First-principles data

In-Ga-Zn oxide (amorphous, 1:3:2 metal atomic ratio), O atom (neighbours Ga at 1.87 Å (which has 4 O), Zn at 1.95 Å (4 O), In at 2.15 Å (6 O), In at 2.24 Å (6 O)), defect-free, quenched sample 2; r2SCAN ΔSCF (remark: not checked against measurements; a learned potential made the glass); oxygen 1s core-level binding energy minus its mean value in the film without defects: 0.21 eV
α-cristobalite SiO2(101) slab bearing 4.9 single silanols (≡Si-OH) per square nanometer of surface, band of the bend of OH bonded to Si (mixed with the motion of the slab's own bonds; the 2nd highest in wavenumber of 3 such; one mode per cell) at the reacting site before the step Hf-O-H* + ZrCl4 → Hf-O-ZrCl3* + HCl (earlier: HfCl4 binds at O-H and loses Cl as HCl, then H2O replaces the grafted group's Cl with OH, releasing HCl (three times)), 1.6 nm² cell; r2SCAN+rVV10; fraction of the band's vibrational character from the assigned motion: 73 %
S-adsorbed Al(110) (θ = 17.8 S/nm², initially adsorbate-free surface), 0.90 nm² cell; r2SCAN+rVV10 (remark: a rebuilt layer, which a real surface needn't reach; from a provisional projection); mean Al–Al back-bond ICOHP before modification (intact bonds, lifted surface Al bonded to 4 added S): -2.10 eV; mean ICOHP of the surviving back bonds to aluminum after modification, for a lifted surface aluminum atom bonded to 4 of the added sulfur atoms: -0.29 eV
the gas-phase ion-pair formation e⁻ + TiBr3 → TiBr2⁺ + Br⁻ + e⁻; ωB97M-V//ωB97X-D3(BJ) (remark: not checked against measurements); thermochemical onset at 0 K: 8.43 eV
Ag [Fm-3m], substitutional Al on the Ag site at the maximum of the generalized stacking fault energy (GSFE) curve for 1/6[11-2] slip on the (111) plane; r2SCAN meta-GGA; net atomic charge of Al from Bader analysis, site nearest the fault plane: 1.00 e; nearest-neighbour distance of Al at the site closest to the fault plane: 2.791 angstrom; net atomic charge of Al from Bader analysis, far from the fault: 0.97 e; nearest-neighbor distance of Al far from the fault: 2.873 angstrom; relaxation volume at a bulk-like site far from the fault plane: -2.4 Å3
NiAl(110) (clean surface), C atom (bonded to 3 H and C; one of 3 alike) of intact adsorbed GaEt3, coverage 1.08 per nm²; r2SCAN ΔSCF on r2SCAN+rVV10 geometries (remark: its lab check passed, but had no case like this; at best metastable, as a reacted form is lower); BE(C 1s) relative to the Fermi edge with single-line experimental calibration: 284.26 eV
TiN(100) (clean surface), Cl atom (in Cl3Si; bonded to Si) of reacted SiCl4 (split into Cl3Si (on Ti) and Cl (on Ti)), coverage 0.86 per nm²; r2SCAN on r2SCAN+rVV10 geometries (remark: other products may be lower); Bader effective charge of chlorine in the ground state: -0.74 e
zincblende Ge0.5Si0.5 [F-43m], Sn_Ge, ordered model, neutral, 1e20 defects/cm³; HSE06 (partly with r2SCAN force constants) + T-matrix and Boltzmann transport (remark: the same calculation in r2SCAN missed its lab check; the real, disordered material conducts heat much less well); lattice thermal conductivity suppression (1 − κL/κL,0) at 300 K: 44 %; defect-induced thermal resistivity at 300 K: 5.9 m K/kW